DFT results

rev-vdW-DF2 on r²SCAN+rVV10 geometries gives one CH4 molecule in OSG network (SiCOH) of composition Si₂₇C₁₈O₄₅H₅₄ with 1.5 silicon atoms per CH3 group (at one cell's lowest site, centred 3.05 Å from the nearest atom of the undisturbed glass, closest contact H to H 2.53 Å) (remark: not checked against measurements; the glass is a bond-switching model) a solution energy (from the free gas, negative if bound) of -0.25 eV.

HSE06 ΔSCF on r²SCAN+rVV10 geometries gives a C atom (in a molecule with no bond to the surface; bonded to 3 H and C; one of 4 alike) of intact adsorbed SiH3(NiPr2) on α-cristobalite SiO₂(101) surface with 4.9 single silanol groups per nm² (coverage 0.61 per nm²) (remark: its lab check passed, but had no case like this) a core-level C 1s binding energy (from the vacuum level of the adsorbate-free surface, calibrated to one measured line) of 290.29 eV.

rev-vdW-DF2 gives the surface reaction W(CH₃)Br_ads → W(CH₃)_ads + Br_ads on single-crystal W(110) a W-Br distance in the transition state (breaking bond) of 3.31 Å, a magnitude of the transition state's imaginary frequency (rigid slab) of 56 cm-1, a net Bader charge on the adsorbate in the transition state of -0.70 e and a zero-point correction to the forward barrier of -0.01 eV.

DD-r²SCAN predicts that a Tc dopant on a Ga site in Ga1 In1 O4 Zn1 in P2/m (cation-ordered structure, lowest-energy configuration for each charge state) (remark: the supercell may bias an open shell's anisotropy; not checked against measurements) has a lowest principal value of the elastic dipole (positive if it expands the crystal) (charge 0) of 6.4 eV, a middle principal value of the elastic dipole (positive if it expands the crystal) (charge 0) of 7.7 eV and a highest principal value of the elastic dipole (positive if it expands the crystal) (charge 0) of 12.8 eV.

rev-vdW-DF2 gives the band of the symmetric C-H stretch of CH3 bonded to Si (2 modes per cell) at the reacting site after the step O-H* + SiMe2(NMe2)2 → O-SiMe2(NMe2)* + HNMe2 on OH-terminated α-Al₂O₃(0001) with 15.3 bridging OH nm⁻² (1.4 nm² cell) (remark: the product may have lower forms) a mean length of the stretching bonds of 1.104 Å.

optB88-vdW//rev-vdW-DF2 gives the reaction Ru(Cp)* → Ru(cyclo[CCHCHCHCH])* + H* on Al-terminated RuAl(100) (remark: this method puts whole depositions too far uphill) a reaction energy (each species adsorbed separately) of 0.96 eV.

rev-vdW-DF2 predicts that an ordered monolayer of the thiol C6HF5S (R-SH → RS* + H*, R = pentafluorophenyl, H* on a surface anion) on pristine m-HfO₂(1̄11) (3.44 molecules per nm², 3 per cell) (remark: this kind of calculation missed its lab check) has a monolayer thickness (from the uncoated surface's top atom to the molecules', not counting H) of 5.8 Å.

HSE06 gives threefold-coordinated Si with back bonds to one Ge, one O and one Si near the interface of HfO₂/SiO₂ on Si-strained Si₀.₇₅Ge₀.₂₅(001) (0.6 Å into the Si0.75Ge0.25 from interface 1, the upper (001) face of Si0.75Ge0.25 against SiO2, total charge 0, reaction: Si-H + NH3 → Si-NH2 + H2) (remark: one path at one site in one model; the molecule starts bonded to another atom; an end point may not be fully relaxed; more than one step, with one saddle converged; not checked against measurements) a forward barrier of 3.78 eV.

r²SCAN+rVV10 predicts that an O atom (bonded to C; one of 3 alike) of intact adsorbed Mo(CO)6 on adsorbate-free Co (0001) facet (coverage 1.19 per nm²) (remark: at best metastable, as a reacted form is lower) has a bond length O-C of 1.14 Å and a height above the adsorbate-free surface's top heavy atom of 4.1 Å.

r²SCAN+rVV10//rev-vdW-DF2 predicts that the reaction Ru(CH2CHCH2)2(cod)* + O* → Ru(CH2CHCH2)(CH2CHCH)(cod)* + OH* on Ru(0001) (cod: 1,5-cyclooctadiene) (remark: the same calculation in rev-vdW-DF2 missed its lab check; a lower path, on which other bonds change too, may exist) has an activation barrier from the separately adsorbed reactants of 1.33 eV.

binary-encounter-Bethe (BEB) theory on Hartree-Fock orbitals with an ωB97M-V threshold gives gaseous WI2 (name: tungsten diiodide) (remark: not checked against measurements; Hartree-Fock's electronic state may differ from DFT's) an electron-impact ionization rate coefficient (Maxwellian electrons, kT = 2 eV) of 8.7e-16 m³/s, an electron-impact ionization rate coefficient (Maxwellian electrons, kT = 3 eV) of 6.1e-15 m³/s, an electron-impact ionization rate coefficient (Maxwellian electrons, kT = 5 eV) of 3.3e-14 m³/s and an electron-impact ionization rate coefficient (Maxwellian electrons, kT = 10 eV) of 1.4e-13 m³/s.

PBE0-D3(BJ)/SMD//B3LYP-D4 with no outer waters predicts that the aqueous conversion of [Ru(C4H3O6)(H2O)3] (octahedral, doublet, ligand bound by 1 alcohol O and 2 carboxyl O, protonated at alcohol O) to [Ru(C4H4O6)(OH)(H2O)3] (octahedral, doublet, ligand bound by 1 alcohol O and 1 carboxyl O, protonated at alcohol O and carboxyl O) (balanced by liquid water; ligand, in any protonation state: L-tartrate) (remark: not checked against measurements) has a standard Gibbs energy change at 25 °C of 26.1 kJ/mol.